[r²SCAN+D3(BJ)] CaMg8Rh4 (C2/m), neutral B interstitial, 26-atom cell, from the pure elements (remark: doubtful: it includes the strain energy of another functional's geometry): energy of formation = 0.5 eV
[optPBE-vdW] Ta4CoAl (P4/mcc, tetragonal), neutral Co-on-Al antisite (Co_Al), 24 atoms per supercell, pure elements as reference (remark: doubtful: it includes the strain energy of another functional's geometry): energy of formation = -0.1 eV
[r²SCAN] PdNiGe (P4/nmm, tetragonal), neutral Pd-on-Ni antisite (Pd_Ni), 24 atoms per supercell, pure elements as reference: energy of formation = 0.1 eV
[LDA] In3AlAs4 (P-4m2), neutral As vacancy (next to 2 Al and 2 In), 32-atom cell, from the pure elements (remark: doubtful: it includes the strain energy of another functional's geometry): energy of formation = 3.2 eV
[r²SCAN+rVV10] Pb3CdSeTe3 (Pmmm, orthorhombic), neutral Pb vacancy (V_Pb) (site 2 of 2), 32 atoms per supercell, pure elements as reference (remark: doubtful): energy of formation = 2.2 eV
[r²SCAN] SrAuZn3 (I4mm, tetragonal), neutral Au vacancy (V_Au), 25 atoms per supercell, pure elements as reference: energy of formation = 1.6 eV
[r²SCAN] Zn2SnSiN4 (I-4, tetragonal), neutral Sn-on-Zn antisite (Sn_Zn) (site 1 of 2), 40 atoms per supercell, pure elements as reference: energy of formation = 3.9 eV
[r²SCAN+SOC] MoRh2 (Cmcm, orthorhombic), neutral Mo vacancy (V_Mo), Rh-rich limit, 36-atom supercell (remark: doubtful: it includes the strain energy of another functional's geometry): energy of formation = 2.7 eV
[PET-OMat-S (machine-learned potential)] Zr2TiMo3N6 (P312, trigonal), neutral Zr vacancy (V_Zr) (site 1 of 2), 36 atoms per supercell, pure elements as reference: energy of formation = 2.6 eV
[PET-OMat-S (machine-learned potential)] SnGe7 (P-4m2, tetragonal), neutral Ge vacancy (V_Ge) (site 4 of 4), Sn-rich limit, 32-atom supercell: energy of formation = 2.3 eV
[TM] HfCu2Al (P63/mmc, hexagonal), neutral Cu vacancy (V_Cu), 32 atoms per supercell, pure elements as reference (remark: doubtful: it includes the strain energy of another functional's geometry): energy of formation = 1.6 eV
[HSE06] Mg6CdZnO8 (Cmmm), neutral O vacancy (next to 2 Cd, 2 Mg and 2 Zn), 32-atom cell, from the pure elements (remark: doubtful: it includes the strain energy of another functional's geometry): energy of formation = 3.9 eV
[HSE06] MoCoP (Pnma, orthorhombic), neutral P vacancy (V_P), 24 atoms per supercell, pure elements as reference (remark: doubtful: it includes the strain energy of another functional's geometry): energy of formation = 4.1 eV
[r²SCAN+D4] Ga4Al2N5P (Cm, monoclinic), neutral N vacancy (V_N) (site 3 of 5), 36 atoms per supercell, pure elements as reference: energy of formation = 4.4 eV
[PBEsol] TaV5C6 (C2/m, monoclinic), neutral vanadium vacancy (Vac_V) (site 3 of 3), 36 atoms per supercell, pure elements as reference: energy of formation = 5.0 eV
[PBEsol] Zr4NbCN4 (R-3m, rhombohedral), neutral Zr vacancy (V_Zr) (next to 6 N), 30 atoms per supercell, pure elements as reference (remark: doubtful: it relaxed to a cell whose proportions differ from the given one's by over 8%): energy of formation = 3.5 eV
[optPBE-vdW] Zr10In3Bi3 (P-62m, hexagonal), neutral interstitial N (N_i), 32 atoms per supercell, pure elements as reference (remark: doubtful: it includes the strain energy of another functional's geometry): energy of formation = -4.0 eV
[r²SCAN+SOC] YCuSi (P-6m2, hexagonal), neutral Cu-on-Y antisite (Cu_Y), 36 atoms per supercell, pure elements as reference (remark: doubtful: it includes the strain energy of another functional's geometry): energy of formation = 4.3 eV
[r²SCAN-L] CaMg14Zr (P4/mmm, tetragonal), neutral Mg vacancy (V_Mg) (site 1 of 5), 32 atoms per supercell, pure elements as reference (remark: doubtful: it includes the strain energy of another functional's geometry): energy of formation = 1.1 eV
[PBEsol] PtNi4CuAl6 (P4mm, tetragonal), neutral Ni vacancy (V_Ni) (site 2 of 4), 24 atoms per supercell, pure elements as reference: energy of formation = 1.5 eV
[r²SCAN] Cs2Ca2PAs (P4mm, tetragonal), neutral Cs vacancy (V_Cs) (next to 2 As, 4 Ca, 4 Cs and 4 P), 48 atoms per supercell, pure elements as reference: energy of formation = 2.0 eV
[vdW-DF2] Pd6Cu2Ge (P-62m, hexagonal), neutral interstitial O (O_i), 27 atoms per supercell, pure elements as reference (remark: doubtful: it includes the strain energy of another functional's geometry): energy of formation = 0.8 eV
[HSE06] Ru2CoPtAl4 (Cmmm, orthorhombic), neutral Ru-on-Pt antisite (Ru_Pt), 32 atoms per supercell, pure elements as reference (remark: doubtful: it includes the strain energy of another functional's geometry): energy of formation = 1.2 eV
[r²SCAN] MnTi3C2As2 (P3m1), neutral Ti vacancy (site 2 of 3), 32-atom cell, from the pure elements: energy of formation = 4.9 eV